{"compound": "monoclinic hafnium oxide", "system": "pair made of Lu at the Hf position and Lu at the Hf position (LuHf–LuHf), spin magnetic moments of 0 and 1 μB in charge states 0 and -1, respectively, metastable in charge state -1", "method": "r2SCAN meta-GGA", "remark": "one charge is never the lowest (negative U); such values missed their lab check", "structural relaxation energy of the q = -1 state from the atomic positions of the q = 0 state [eV]": 4.21}
{"compound": "MgO", "space_group": "Fm-3m", "system": "Fe on Mg's site, net spin 4 μB at charge 0 and 3 μB at charge -1", "method": "HISS", "remark": "such values missed their lab check", "structural relaxation energy of the q = 0 state from the atomic positions of the q = -1 state [eV]": 1.31, "S_HR in charge state 0, from the geometry of charge state -1": 17, "effective phonon frequency ħΩ for charge state 0 in the 0/-1 configuration coordinate diagram [meV]": 73, "structural relaxation energy of the q = -1 state from the atomic positions of the q = 0 state [eV]": 1.30, "S_HR in charge state -1, from the geometry of charge state 0": 17, "effective phonon frequency ħΩ for charge state -1 in the 0/-1 configuration coordinate diagram [meV]": 72}
{"compound": "alpha-quartz SiO2", "space_group": "P3221", "system": "S on O's site next to Sn on Si's site, net spin 0 μB at charge 0 and 1 μB at charge -1", "method": "r2SCAN meta-GGA", "remark": "such values missed their lab check", "structural relaxation energy of the q = 0 state from the atomic positions of the q = -1 state [eV]": 1.76, "structural relaxation energy of the q = -1 state from the atomic positions of the q = 0 state [eV]": 1.62}
{"compound": "wurtzite GaN", "space_group": "P63mc", "system": "Mg on Ga's site next to a vacancy of Ga, net spin 1 μB at charge +1 and 0 μB at charge 0", "method": "HISS", "remark": "such values missed their lab check", "structural relaxation energy of the q = +1 state from the atomic positions of the q = 0 state [eV]": 0.73, "S_HR in charge state +1, from the geometry of charge state 0": 17, "effective phonon frequency ħΩ for charge state +1 in the +1/0 configuration coordinate diagram [meV]": 37, "structural relaxation energy of the q = 0 state from the atomic positions of the q = +1 state [eV]": 0.76, "S_HR in charge state 0, from the geometry of charge state +1": 17, "effective phonon frequency ħΩ for charge state 0 in the +1/0 configuration coordinate diagram [meV]": 39}
{"compound": "cubic diamond (carbon)", "system": "substitutional Y (YC), total magnetic moment 1 μB for q = 0 and 0 μB for q = -1", "method": "HSE06 hybrid DFT", "remark": "such values missed their lab check", "structural relaxation energy of the q = 0 state from the atomic positions of the q = -1 state [eV]": 0.46, "S_HR in charge state 0, from the geometry of charge state -1": 16, "effective phonon frequency ħΩ for charge state 0 in the 0/-1 configuration coordinate diagram [meV]": 28, "structural relaxation energy of the q = -1 state from the atomic positions of the q = 0 state [eV]": 0.41, "S_HR in charge state -1, from the geometry of charge state 0": 23, "effective phonon frequency ħΩ for charge state -1 in the 0/-1 configuration coordinate diagram [meV]": 18}
{"compound": "3C-silicon carbide", "space_group": "F-43m, cubic", "system": "Fe at the Si position (FeSi), total magnetic moment 2 μB for q = +2 and 1 μB for q = +1", "method": "HSE06 hybrid DFT", "remark": "the spin is unsure; such values missed their lab check", "structural relaxation energy of the q = +2 state from the atomic positions of the q = +1 state [eV]": 0.17, "S_HR in charge state +2, from the geometry of charge state +1": 2.2, "effective phonon frequency ħΩ for charge state +2 in the +2/+1 configuration coordinate diagram [meV]": 60, "structural relaxation energy of the q = +1 state from the atomic positions of the q = +2 state [eV]": 0.18, "S_HR in charge state +1, from the geometry of charge state +2": 2.2, "effective phonon frequency ħΩ for charge state +1 in the +2/+1 configuration coordinate diagram [meV]": 62}
{"compound": "HZO (HfZrO4)", "space_group": "Pc, monoclinic", "system": "pair made of H in an interstitial position and Ta at the Hf position (H(i)–Ta(Hf)), spin magnetic moments of 0 and 1 μB in charge states 0 and -1, respectively, metastable in charge state -1", "method": "r2SCAN meta-GGA", "remark": "such values missed their lab check", "structural relaxation energy of the q = 0 state from the atomic positions of the q = -1 state [eV]": 0.78, "S_HR in charge state 0, from the geometry of charge state -1": 15, "effective phonon frequency ħΩ for charge state 0 in the 0/-1 configuration coordinate diagram [meV]": 44, "effective phonon frequency ħΩ for charge state -1 in the 0/-1 configuration coordinate diagram [meV]": 42}
{"compound": "disilicon dinitride oxide (Si2N2O)", "space_group": "Cmc21, orthorhombic", "system": "Fe at the Si position (FeSi), total magnetic moment 3 μB for q = +1 and 4 μB for q = 0", "method": "DD-r2SCAN", "remark": "the spin is unsure; such values missed their lab check", "structural relaxation energy of the q = +1 state from the atomic positions of the q = 0 state [eV]": 0.87, "S_HR in charge state +1, from the geometry of charge state 0": 12, "effective phonon frequency ħΩ for charge state +1 in the +1/0 configuration coordinate diagram [meV]": 61, "structural relaxation energy of the q = 0 state from the atomic positions of the q = +1 state [eV]": 0.98, "S_HR in charge state 0, from the geometry of charge state +1": 13, "effective phonon frequency ħΩ for charge state 0 in the +1/0 configuration coordinate diagram [meV]": 69}
{"compound": "β-gallium oxide", "space_group": "C2/m, monoclinic", "system": "Na at the Ga position (NaGa), Ga site, CN = 6 (O), d_avg = 2.00 Å, M = 2 μB (q = +2), 1 μB (q = +1)", "method": "DD-r2SCAN", "remark": "such values missed their lab check", "structural relaxation energy of the q = +2 state from the atomic positions of the q = +1 state [eV]": 1.17, "S_HR in charge state +2, from the geometry of charge state +1": 29, "effective phonon frequency ħΩ for charge state +2 in the +2/+1 configuration coordinate diagram [meV]": 34, "structural relaxation energy of the q = +1 state from the atomic positions of the q = +2 state [eV]": 1.33, "S_HR in charge state +1, from the geometry of charge state +2": 30, "effective phonon frequency ħΩ for charge state +1 in the +2/+1 configuration coordinate diagram [meV]": 39}
{"compound": "wurtzite ZnO", "space_group": "P63mc", "system": "Sb on Zn's site, net spin 0 μB at charge +3 and 1 μB at charge +2, in a metastable form at charge +3", "method": "HISS", "remark": "one charge is never the lowest (negative U); such values missed their lab check", "structural relaxation energy of the q = +3 state from the atomic positions of the q = +2 state [eV]": 1.15, "S_HR in charge state +3, from the geometry of charge state +2": 20, "effective phonon frequency ħΩ for charge state +3 in the +3/+2 configuration coordinate diagram [meV]": 54, "effective phonon frequency ħΩ for charge state +2 in the +3/+2 configuration coordinate diagram [meV]": 46, "PL band width W(0 K) for hole capture by the +2 state [eV]": 0.59}
{"compound": "cubic boron arsenide", "system": "Mn at the B position (MnB), total magnetic moment 4 μB for q = 0 and 5 μB for q = -1", "method": "HSE06 hybrid DFT", "remark": "such values missed their lab check", "structural relaxation energy of the q = 0 state from the atomic positions of the q = -1 state [eV]": 0.09, "S_HR in charge state 0, from the geometry of charge state -1": 4.1, "effective phonon frequency ħΩ for charge state 0 in the 0/-1 configuration coordinate diagram [meV]": 21, "structural relaxation energy of the q = -1 state from the atomic positions of the q = 0 state [eV]": 0.09, "S_HR in charge state -1, from the geometry of charge state 0": 4.3, "effective phonon frequency ħΩ for charge state -1 in the 0/-1 configuration coordinate diagram [meV]": 22}
{"compound": "cubic Y2O3", "space_group": "Ia-3", "system": "Fe on Y's site, on the Y site with 6 O neighbours at a mean 2.28 Å, net spin 3 μB at charge +2 and 4 μB at charge +1", "method": "HISS", "remark": "such values missed their lab check", "structural relaxation energy of the q = +2 state from the atomic positions of the q = +1 state [eV]": 1.03, "S_HR in charge state +2, from the geometry of charge state +1": 23, "effective phonon frequency ħΩ for charge state +2 in the +2/+1 configuration coordinate diagram [meV]": 38, "structural relaxation energy of the q = +1 state from the atomic positions of the q = +2 state [eV]": 1.34, "S_HR in charge state +1, from the geometry of charge state +2": 34, "effective phonon frequency ħΩ for charge state +1 in the +2/+1 configuration coordinate diagram [meV]": 35}
{"compound": "silicon (Si)", "system": "pair made of substitutional S and substitutional S (SSi–SSi), total magnetic moment 1 μB for q = +1 and 0 μB for q = 0", "method": "r2SCAN meta-GGA", "remark": "depends on the cell's size; such values missed their lab check", "structural relaxation energy of the q = +1 state from the atomic positions of the q = 0 state [eV]": 0.01, "S_HR in charge state +1, from the geometry of charge state 0": 0.45, "effective phonon frequency ħΩ for charge state +1 in the +1/0 configuration coordinate diagram [meV]": 26, "structural relaxation energy of the q = 0 state from the atomic positions of the q = +1 state [eV]": 0.01, "S_HR in charge state 0, from the geometry of charge state +1": 0.44, "effective phonon frequency ħΩ for charge state 0 in the +1/0 configuration coordinate diagram [meV]": 25}
{"compound": "zinc-blende GaAs", "space_group": "F-43m", "system": "Sn on Ga's site next to a vacancy of As, net spin 1 μB at charge +1 and 0 μB at charge 0, in a metastable form at charge +1", "method": "HSE06 hybrid DFT", "remark": "one charge is never the lowest (negative U); such values missed their lab check", "structural relaxation energy of the q = +1 state from the atomic positions of the q = 0 state [eV]": 0.36, "S_HR in charge state +1, from the geometry of charge state 0": 45, "effective phonon frequency ħΩ for charge state +1 in the +1/0 configuration coordinate diagram [meV]": 8, "structural relaxation energy of the q = 0 state from the atomic positions of the q = +1 state [eV]": 0.55, "S_HR in charge state 0, from the geometry of charge state +1": 38, "effective phonon frequency ħΩ for charge state 0 in the +1/0 configuration coordinate diagram [meV]": 14}
{"compound": "beta-silicon nitride", "system": "pair made of a Si antisite on the N site and Al at the Si position (SiN–AlSi), N site, CN = 3 (Si), d_avg = 1.73 Å, M = 1 μB (q = +3), 0 μB (q = +2), metastable at q = +3", "method": "HISS", "remark": "it has rearranged away from the named sites; one charge is never the lowest (negative U); such values missed their lab check", "structural relaxation energy of the q = +3 state from the atomic positions of the q = +2 state [eV]": 0.93, "S_HR in charge state +3, from the geometry of charge state +2": 15, "effective phonon frequency ħΩ for charge state +3 in the +3/+2 configuration coordinate diagram [meV]": 55, "structural relaxation energy of the q = +2 state from the atomic positions of the q = +3 state [eV]": 1.05, "S_HR in charge state +2, from the geometry of charge state +3": 15, "effective phonon frequency ħΩ for charge state +2 in the +3/+2 configuration coordinate diagram [meV]": 61}
{"compound": "α-Al2O3", "space_group": "R-3c", "system": "Y on Al's site next to a vacancy of O, net spin 0 μB at charge +2 and 1 μB at charge +1, in a metastable form at charge +1", "method": "HISS", "remark": "such values missed their lab check", "structural relaxation energy of the q = +2 state from the atomic positions of the q = +1 state [eV]": 1.57, "S_HR in charge state +2, from the geometry of charge state +1": 24, "effective phonon frequency ħΩ for charge state +2 in the +2/+1 configuration coordinate diagram [meV]": 59, "structural relaxation energy of the q = +1 state from the atomic positions of the q = +2 state [eV]": 1.54, "S_HR in charge state +1, from the geometry of charge state +2": 23, "effective phonon frequency ħΩ for charge state +1 in the +2/+1 configuration coordinate diagram [meV]": 59}